Computed values

## ordered Hf0.5Zr0.25Ti0.25O2 (space group No. 25)
DFT (PBEsol) results
formation energy: -3.35 eV/atom

## AlCo (space group No. 129)
RPBE results
formation energy: -0.25 eV/atom
expt.: AlCo (cubic, Pm-3m): formation enthalpy -110.5 kJ/mol, or -0.5726 eV/atom (298 K)

## HfWO5 (space group Pmn21)
DFT (PBEsol) results
formation energy: -2.70 eV/atom

## VNiGe2Si2 (space group No. 22)
DFT-LDA results
formation energy: -0.05 eV/atom

## rock-salt CsBr (space group Fm-3m)
MACE-MPA-0+D3(BJ) (machine-learned potential) results
formation energy: -2.05 eV/atom
expt.: CsBr (Pm-3m): formation enthalpy -405.6 kJ/mol (single crystal, 298.15 K)

## Zn4SeTe3 (space group Pmm2)
PET-OMAD-S+D3(BJ) (machine-learned potential) results
formation energy: -0.37 eV/atom

## TiCrO3 (space group R3c)
DFT-LDA results
remark: doubtful: it includes the strain energy of another functional's geometry
formation energy: -2.77 eV/atom

## scheelite-type cerium arsenate
MACE-MPA-0 (machine-learned potential) results
formation energy: -2.43 eV/atom

## Pb2GeSe3 (space group No. 164)
MACE-MPA-0 (machine-learned potential) results
formation energy: -0.44 eV/atom

## B2 CoFe
PW91 results
formation energy: -0.06 eV/atom

## ordered Ba0.5Sr0.5ZrO3 (space group No. 123)
r2SCAN meta-GGA results
formation energy: -3.57 eV/atom

## LuHfNO2 (space group No. 51)
MACE-MPA-0 (machine-learned potential) results
formation energy: -2.53 eV/atom

## Pb2Ga2Te5 (space group No. 8)
SevenNet-l3i5 (machine-learned potential) results
formation energy: -0.25 eV/atom

## CsCl-type MgSc, starting from the Pmma phase
DFT (PBE) results
formation energy: -0.03 eV/atom

## Ga2AsN (space group No. 8)
PET-OMAD-S (machine-learned potential) results
formation energy: -0.28 eV/atom

## InZn4As3 (space group No. 123)
PET-OMAD-S (machine-learned potential) results
formation energy: -0.05 eV/atom